Q: What does AM05 give for monoclinic Pt2Cu3 (C2/m, no. 12)?
A: The near-Fermi-level density of states (DOS, window half-width ≈ 0.2 eV) is 0.546 states/eV per atom.

Q: What does r2SCAN give for CoNiAgIr (Pmm2) (+0.5% uniaxial strain along [010])?
A: The lattice parameter a is 2.703 Å, the b-axis lattice constant is 4.237 Å, the lattice parameter c is 4.791 Å, the D_calc is 12.64 g cm⁻³, the average nearest-neighbour interatomic distance is 2.551 Å and the shortest Ni–neighbor distance in the first coordination shell is 2.473 Å.

Q: What does r2SCAN give for MgGeP2 (I-42d) (+2.4% uniaxial strain along [001])?
A: The lowest optical phonon frequency at Γ (imaginary shown as negative) is 114.2 cm^-1, the mean high-frequency relative permittivity is 8.435 and the orientationally averaged refractive index in the long-wavelength limit is 2.904.

Task: estimate the HSE06 result for tetragonal Sr2TiNbO6 (I4/m, no. 87) (on the lattice of Sr2AlNbO6).
Answer: calculated VBM–CBM gap 0.00 eV

Q: What does r2SCAN give for BeCdGe2As4 (I-4)?
A: The lowest optical phonon frequency at Γ (imaginary shown as negative) is 70.87 cm^-1.

Q: What does r2SCAN+D3(BJ) give for triclinic AlPOTe2Se (P1, no. 1) (remark: doubtful)?
A: The mean high-frequency relative permittivity is 6.105 and the orientationally averaged refractive index in the long-wavelength limit is 2.471.

Task: estimate the HSE06 result for LuScIn (P4/nmm) (on the lattice of LaScIn).
Answer: near-Fermi-level density of states (DOS, window half-width ≈ 0.2 eV) 1.056 states/eV per atom

Q: What does TM give for hexagonal Sc2TiB6 (P6/mmm, no. 191)?
A: The ΔHf is -0.96 eV per atom.

Q: What does r2SCAN give for orthorhombic scandium niobate (Cmc21, no. 36) (+1.6% biaxial strain in the (001) plane)?
A: The lowest optical phonon frequency at Γ (imaginary shown as negative) is 13.05 cm^-1.

Q: What does PET-OMat-S (machine-learned potential) give for monoclinic AgSn2Sb3 (Cc, no. 9) (remark: without LO-TO splitting)?
A: The maximum zone-center phonon frequency (no LO-TO splitting) is 169 cm^-1.

Q: What does PBEsol give for tetragonal Sc3Pd2Zn (P4/mmm, no. 123)?
A: The c-axis resistivity–mean free path product is 21.04 10⁻¹⁶ Ω m², the Poisson's ratio (Hill) is 0.315, the speed of sound (longitudinal, polycrystalline) is 5.067 km/s, the polycrystalline transverse sound velocity is 2.633 km/s and the ΘD (elastic) is 337.3 K.

Task: estimate the SCAN result for trigonal W2Si3C5 (P3m1, no. 156).
Answer: near-Fermi-level density of states (DOS, window half-width ≈ 0.2 eV) 0.335 states/eV per atom